{"formula": "α-Al2O3", "sg": "R-3c", "case": "C on Al's site next to interstitial O, charge +2, spin 1/2, about C1 symmetry, nucleus: Al with 6 O at 1.85 to 1.99 Å, 1.86 Å from the atom with the most spin", "xc": "HSE", "aluminum-27 nuclear quadrupole coupling eQV_zz/h [MHz]": 2.81, "quadrupole asymmetry parameter": 0.83, "atomic spin population (Voronoi partitioning) [electrons]": -0.003, "integrated s spin density inside the atomic PAW sphere [electrons]": -0.002, "net p-electron spin within the atom's projector augmented-wave sphere [electrons]": -0.004, "N_d↑ − N_d↓ in the atom's PAW sphere [electrons]": 0.001}
{"formula": "wurtzite aluminum nitride", "case": "N vacancy, charge 0, spin 1/2, about Cs symmetry, nucleus: Al with 3 N at 1.88 to 1.90 Å, with the most spin", "xc": "PBEsol on HSE06 geometries", "aluminum-27 nuclear quadrupole coupling eQV_zz/h [MHz]": 8.47, "atomic spin population (Voronoi partitioning) [electrons]": 0.165}